Simulation summary

According to r2SCAN+rVV10, NaTl<sub>2</sub>In<sub>3</sub>Cl<sub>6</sub> (C2/m) has an electron density of states mass of 0.52 m_e, an effective density of conduction states at 300 K of 9.3e+18 per cm³, a distance to the next conduction band of 0.90 eV, a hole mass of 0.62 m_e, a hole density of states mass of 1.1 m_e and an effective density of valence states at 300 K of 2.7e+19 per cm³.